{"compound": "InN(0001̄) surface with hydrogen adatoms", "system": "reaction GeH4(g) + H* → GeH3* + H2(g) (exchange with a surface group; the molecule's H atom bonds to the surface group's H atom, and the rest of the molecule stays on the surface) at a surface N atom, H-covered to 0.75 monolayer, 1.30 nm² periodic surface cell", "method": "r²SCAN+rVV10", "ZPE correction to the adsorption energy of the unreacted adsorbed state [eV]": 0.03, "ZPE correction to the reaction energy, separated reactants → separated products [eV]": -0.19}
{"compound": "hydroxylated α-Al2O3(0001), with 15.3 bridging OH per nm²", "system": "reaction O-H* + LaCp3 → O-La(C5H5)2* + CpH (first ligand exchange), 1.37 nm² cell", "method": "r²SCAN+rVV10", "remark": "a ligand has slipped in that state", "ZPE correction to the pre-reaction adsorption energy [eV]": -0.01}
{"compound": "bare Si(100) showing the p(2×2) buckled-dimer structure", "system": "reaction HfCp(NMe2)3 → Hf(C5H5)(NMe2)2* + NMe2* (dissociative adsorption), surface cell area 1.18 nm²", "method": "r²SCAN+rVV10", "ZPE correction to the adsorption energy of the unreacted adsorbed state [eV]": 0.08}
{"compound": "(100)-oriented β-ZrF₄ surface", "system": "ligand transfer F* + TiBr4 → Br* + TiFBr3, which hands Br to a top Zr atom (originally bonded to 6 F), surface unit cell of 1.54 nm²", "method": "r²SCAN+rVV10", "ZPE correction to the adsorption energy before reaction [eV]": 0.04, "ZPE correction to the reaction energy (separated reactants → separated products) [eV]": 0.00}